rev-vdW-DF2 run on CCHCHCHCC(ads) → CCCHCHCC(ads) + H(ads) on the Mo(111) surface (remark: this method missed its lab check) finished: activation energy from the adsorbed reactant = 0.62 eV